Calculated properties

CuNiRh (P3m1) | PBEsol | volume per atom: 12.0 A^3/atom
ordered Ba0.5Sr0.5Al4 (P4/mmm), (1,1) superlattice | PET-OMAD-S (machine-learned potential) | volume per atom: 22.3 A^3/atom
CuLiClBr (Pm), (2,2) superlattice | PBEsol | volume per atom: 21.0 A^3/atom
NiMnIn2 (P4/mmm) | PBE | volume per atom: 16.7 A^3/atom
ordered Si0.5Ge0.5 (Pmma), (4,4) superlattice | LDA | volume per atom: 20.8 A^3/atom
MoNbS4 (Cm) | r2SCAN+D3(BJ) | volume per atom: 18.4 A^3/atom
AuAgCs2O2 (C2/m), (1,1) superlattice | r2SCAN+D3(BJ) | volume per atom: 29.4 A^3/atom
Ru6ScZrC2 (P4/mmm), (2,2) superlattice | PBE | volume per atom: 13.6 A^3/atom
W3Ta (R-3m) | r2SCAN | volume per atom: 16.3 A^3/atom
GaSc2N3 (Immm) | PBE | volume per atom: 11.0 A^3/atom
Zn3SSe2 (I-4m2) | PET-OMat-S (machine-learned potential) | volume per atom: 22.4 A^3/atom
MnFe2Co (Pmmm) | vdW-DF-cx | volume per atom: 10.9 A^3/atom